Calculated properties

formula; case; theory; remark; core-level O 1s binding-energy shift (relative to its element's mean in the defect-free film) [eV]
amorphous In-Ga-Zn-O (In:Ga:Zn = 1:3:2); "O atom (of a hydroxyl; neighbours In at 2.09 Å (which has 5 O), In at 2.16 Å (6 O); H at 0.986 Å; 0.99 Å from the defect) at interstitial H (charge +1; as a hydroxyl; nearest metals Ga at 2.4 Å, In at 2.5 Å, In at 2.5 Å, Zn at 2.7 Å and Ga at 2.9 Å)"; HSE06 ΔSCF on r2SCAN geometries; "a learned potential made the glass; without the cell's charged background, about 0.2 eV higher per unit of positive charge"; 1.18